Simulation summary

Within DFT (r2SCAN), neutral V_{W} in a sheet of NbWS2Te2 (36 atoms per supercell) is found to have a density of states within about 0.4 eV of the Fermi level of 0.402 states/eV per atom.

Bi_{Sb} in orthorhombic Sr2Rh5Sb4 in Fmmm (substitution level 1/12) was studied in r2SCAN+SOC, where its density of states within about 0.4 eV of the Fermi level equals 0.518 states/eV per atom.

KPtF6 in R-3m was studied in DFT (r2SCAN), where its density of states within about 0.4 eV of the Fermi level equals 0.911 states/eV per atom.

monoclinic Co2PtNi3Al6 in P2/m was studied in DFT (PBEsol), where its density of states within about 0.4 eV of the Fermi level equals 0.490 states/eV per atom, its spin polarisation near the Fermi level equals 2.06 % and its largest spin moment on one atom equals 0.523 μB.

A neutral Zr vacancy (next to 3 C and 3 N) in Zr3NbC2N2 in R-3m (32-atom cell) was studied in hybrid DFT (HSE06), where its density of states within about 0.4 eV of the Fermi level equals 0.228 states/eV per atom.

Within DFT (r2SCAN), Sn substituting for Ti in gamma-TiAl in P4/mmm (1 in 16) is found to have a density of states within about 0.4 eV of the Fermi level of 0.742 states/eV per atom.

Within DFT (r2SCAN), orthorhombic DyMoB4 in Pbam is found to have a density of states within about 0.4 eV of the Fermi level of 0.289 states/eV per atom, a spin polarisation near the Fermi level of -65.26 % and a largest spin moment on one atom of 4.838 μB.

Within vdW-DF-cx, Sn substituting for W in WRh3 in P63/mmc (1 in 6) is found to have a density of states within about 0.4 eV of the Fermi level of 0.720 states/eV per atom.

Within LDA+U, orthorhombic TiRuTaVO8 in Imm2 (remark: doubtful: the run may have ended in a false, metastable or unconverged electronic or spin state) is found to have a density of states within about 0.4 eV of the Fermi level of 0.422 states/eV per atom and a largest spin moment on one atom of 0.000 μB.

Within hybrid DFT (HSE06), neutral Sc_{Mg} (next to 8 Mg and 4 Sc) in tetragonal Mg5Sc4 in I4/mmm (27 atoms per supercell) (remark: doubtful: the average over energy may be far from the value at the Fermi level itself, and can even change the other way) is found to have a density of states within about 0.4 eV of the Fermi level of 0.750 states/eV per atom.

Within OFR2, P_{Se} (site 2 of 4) in trigonal TaPt3Se8 in P-3m1 (substitution level 1/24) is found to have a density of states within about 0.4 eV of the Fermi level of 0.304 states/eV per atom.

Ni_{Cu} in tetragonal La2Pd3CuAl4 in P-4m2 (substitution level 1/4) was studied in DFT (r2SCAN), where its density of states within about 0.4 eV of the Fermi level equals 0.677 states/eV per atom.